When HfTaC₂ (space group R3̄m) (-1.5% biaxial strain in the (0001) plane) is calculated with TPSS, the electronic density of states near the Fermi level (within about 0.2 eV) is 0.221 states/eV per atom, the strain energy E_s is 10.17 meV atom⁻¹ and the average in-plane stress (σ_xx + σ_yy)/2 (tensile > 0) is -9.297 GPa.
We ran PBE+D3(BJ) on WMoSe₄ (space group P6̄m2) (+2.4% biaxial strain in the (0001) plane) and found that its out-of-plane strain normal to (0001) is -0.915 %.
We ran PET-OMat-S (machine-learned potential) on KIrMnAs2 (space group I-4m2) and found that its elastic constant C44 is 18.45 GPa.
When PbZnTe₂ (space group P3m1) is calculated with rVV10, the harmonic mean of the directional hole effective masses is 0.380 mₑ.
We ran MACE-MPA-0 (machine-learned potential) on GaIn₂AsSb₂ (space group P3m1) and found that its elastic constant C44 is 18.04 GPa.
When Li₂RhIn (space group F4̄3m) is calculated with DFT (r2SCAN), the mean atomic volume is 15.5 Å³/atom.
When Ca₂FeNiO₆ (space group P4/mmm) is calculated with PET-OMat-S (machine-learned potential), the lowest zone-centre optic mode frequency (negative when imaginary) is 80.98 cm^-1.
When TaNBr (space group R3m) (at 1 GPa) is calculated with rev-vdW-DF2, the calculated VBM–CBM gap is 0.00 eV.
When Ta₃C₂Si (space group P6₃/mmc) (-1.5% biaxial strain in the (0001) plane) is calculated with DFT (r2SCAN), the out-of-plane strain normal to (0001) is 2.012 %.
We ran r²SCAN+D3(BJ)-ATM on KLiAu₂S₂ (space group Amm2) (+0.8% biaxial strain in the (001) plane) and found that its strain energy E_s is 0.377 meV atom⁻¹ and its average in-plane stress (σ_xx + σ_yy)/2 (tensile > 0) is 0.300 GPa.
When CdNiS2 (space group R3m) is calculated with PET-OMat-S (machine-learned potential), the ΔH_f is -0.33 eV/atom.
We ran SevenNet-0 (machine-learned potential) on a nanosheet of InGaSSe (remark: without LO-TO splitting) and found that its highest Γ-point phonon frequency is 267 cm^-1.